Computed values

crystal  symmetry  theory  remark  mixing enthalpy with respect to Pmc21 InGaN2 and Pmc21 InGaAs2 [meV/atom]
In2Ga2As3N  Pm, No. 6  PBEsol  -  106.8
InGaAsN  Pmc21, No. 26  r2SCAN  doubtful: it includes the strain energy of another functional's geometry  107.3